Substitutional Mg (Mg_Ir) in fcc iridium was studied in DFT-PBEsol (remark: this method missed its lab check), where its isotropic principal value of the elastic dipole (positive if it expands the crystal) equals 1.7 eV.
A substitutional O impurity at the N site (O_N) in rocksalt titanium nitride was studied in DFT-PBEsol (remark: not checked against measurements), where its isotropic principal value of the elastic dipole (positive if it expands the crystal) equals 1.6 eV.